## gas-phase dissociation C6F14 → n-C3F7 + n-C3F7, parent molecule: perfluorohexane
B2GP-PLYP-D3(BJ)//ωB97X-D3(BJ) results
remark: not checked against measurements
BDE(0 K): 3.46 eV

## bixbyite In₂O₃ [Ia3̄, No. 206], In vacancy, charge -2, spin 1/2, on the In site with 6 O at a mean 2.19 Å, about C1 symmetry, nucleus: In with 6 O at 2.11 to 2.24 Å, 2.23 Å from the atom with the most spin
DD-PBE0 on HSE06 geometries results
remark: this charge is never the stable one
e²Qq/h of ¹¹⁵In: 161 MHz
Voronoi spin population of the atom: -0.006 electrons